With r2SCAN meta-GGA, we obtain for trigonal AgBa₂ (101̄0) [P3̄m1, No. 164] (film thickness 12.3 Å) a specific surface energy of 0.4 J m-2.
With PBEsol+U, we obtain for the (001) surface of Al2MoO6 [P42/mnm] (12.9 Å film) (remark: doubtful: it includes the strain energy of another functional's geometry) a specific surface energy of 1.5 J m-2.
Calculations on trigonal Mn₂PbCl₆ (112̄0) [P3̄1m, No. 162] (film thickness 12.9 Å) with r2SCAN meta-GGA yield a specific surface energy of 0.2 J m-2.
With SOGGA, we obtain for hexagonal GaRhLa (112̄0) [P6₃/mmc, No. 194] (film thickness 8.7 Å) (remark: doubtful: it includes the strain energy of another functional's geometry) a specific surface energy of 1.3 J m-2.
With SevenNet-l3i5+D3(BJ) (machine-learned potential), we obtain for tetragonal CuScOS (100) [P4/nmm, No. 129] (film thickness 12.6 Å) a specific surface energy of 1.2 J m-2.
With DFT (PBEsol), we obtain for the (010) surface of AgIn2Te3I [Cm] (4.4 Å film) a specific surface energy of 0.3 J m-2.
With PBEsol+D3(BJ), we obtain for orthorhombic LiHTe (110) [Pmc2₁, No. 26] (film thickness 3.7 Å) (remark: doubtful: it includes the strain energy of another functional's geometry) a specific surface energy of 0.3 J m-2.
Calculations on orthorhombic Cu₅Rh (100) [Cmmm, No. 65] (film thickness 7.3 Å) with PET-MAD-S 1.6 (machine-learned potential) yield a specific surface energy of 1.9 J m-2.
With DFT (PBEsol), we obtain for tetragonal Ga₂CuAsTe₂ (100) [I4̄m2, No. 119] (film thickness 6.2 Å) a specific surface energy of 0.5 J m-2.
Calculations on cubic InCo₄S₈ (001) [F4̄3m, No. 216] (film thickness 4.8 Å) with rMS-RPBEl (remark: doubtful: it includes the strain energy of another functional's geometry) yield a specific surface energy of 0.3 J m-2.
Calculations on tetragonal WRh₂O₆ (001) [P4₂/mnm, No. 136] (film thickness 4.5 Å) with r2SCAN+SOC yield a specific surface energy of 2.1 J m-2.
With DFT-LDA, we obtain for the (10-10) surface of Sc3ZnGa3Ge2 [P-62m] (11.8 Å film) (remark: doubtful: it includes the strain energy of another functional's geometry) a specific surface energy of 1.2 J m-2.
With PET-OMat-S (machine-learned potential), we obtain for tetragonal AlNiHf₄ (101) [P4/mcc, No. 124] (film thickness 8.1 Å) a specific surface energy of 1.7 J m-2.
With DFT (PBEsol), we obtain for the (110) surface of MgZrPdCu [F-43m] (6.8 Å film) a specific surface energy of 1.5 J m-2.
Calculations on tetragonal InRh₂La₂ (100) [P4/mbm, No. 127] (film thickness 11.4 Å) with r2SCAN+SOC yield a specific surface energy of 1.0 J m-2.
Calculations on orthorhombic Bi₂Pd₅Sr (001) [Immm, No. 71] (film thickness 11.5 Å) with r2SCAN+SOC (remark: doubtful: it includes the strain energy of another functional's geometry) yield a specific surface energy of 0.9 J m-2.
Calculations on trigonal Cu₅Ni (101̄0) [P3̄m1, No. 164] (film thickness 6.5 Å) with r2SCAN+rVV10 (remark: doubtful: it includes the strain energy of another functional's geometry) yield a specific surface energy of 2.2 J m-2.
Calculations on tetragonal Ni₄LaGe₂ (101) [I4/mcm, No. 140] (film thickness 5.2 Å) with HSE06 hybrid DFT (remark: doubtful: it includes the strain energy of another functional's geometry) yield a specific surface energy of 1.3 J m-2.
With PET-MAD-S 1.6 (machine-learned potential), we obtain for hexagonal Rh₃HfGe₂ (101̄0) [P6₃/mmc, No. 194] (film thickness 11.0 Å) a specific surface energy of 1.9 J m-2.
Calculations on orthorhombic RuB (100) [Immm, No. 71] (film thickness 5.8 Å) with r2SCAN+SOC (remark: doubtful: it includes the strain energy of another functional's geometry) yield a specific surface energy of 2.7 J m-2.
Calculations on monoclinic PdPb₂Cl₆ (001) [P2₁/c, No. 14] (film thickness 8.1 Å) with r2SCAN meta-GGA yield a specific surface energy of 0.2 J m-2.
With vdW-DF2, we obtain for the (100) surface of V5Ir [Cmmm] (8.5 Å film) (remark: doubtful: it includes the strain energy of another functional's geometry) a specific surface energy of 2.2 J m-2.
Calculations on the (0001) surface of U2N3 [P-3m1] (11.3 Å film) with PET-OMat-S (machine-learned potential) yield a specific surface energy of 1.1 J m-2.
With PBEsol+SOC, we obtain for rhombohedral Ni₂Se₃ (0001) [R3̄c, No. 167] (film thickness 5.2 Å) a specific surface energy of 0.6 J m-2.
With DFT (PBEsol), we obtain for monoclinic ReSrBa₂O₆ (010) [C2/m, No. 12] (film thickness 6.0 Å) a specific surface energy of 0.8 J m-2.
Calculations on monoclinic In₂B₂As₃Sb (010) [Cm, No. 8] (film thickness 9.3 Å) with MACE-MPA-0 (machine-learned potential) yield a specific surface energy of 0.3 J m-2.
With PET-OMat-S (machine-learned potential), we obtain for orthorhombic In₂ScN₃ (010) [Immm, No. 71] (film thickness 11.6 Å) a specific surface energy of 0.7 J m-2.
Calculations on orthorhombic AlIn₂Sb₃ (100) [Pmmn, No. 59] (film thickness 7.5 Å) with SOGGA yield a specific surface energy of 0.6 J m-2.
Calculations on rhombohedral Cr₆Ta₇ (101̄1) [R3̄m, No. 166] (film thickness 12.6 Å) with MACE-MPA-0 (machine-learned potential) yield a specific surface energy of 2.6 J m-2.
Calculations on the (100) surface of Li2RuSnO6 [Pnn2] (7.4 Å film) with HSE06 hybrid DFT (remark: doubtful: it includes the strain energy of another functional's geometry) yield a specific surface energy of 0.6 J m-2.
With sX-LDA, we obtain for monoclinic Rb₂Te₅ (110) [C2/m, No. 12] (film thickness 20.2 Å) (remark: doubtful: it includes the strain energy of another functional's geometry) a specific surface energy of 0.2 J m-2.
Calculations on the (101) surface of InGaTe2 [I4/mcm] (7.8 Å film) with DFT (PBEsol) yield a specific surface energy of 0.4 J m-2.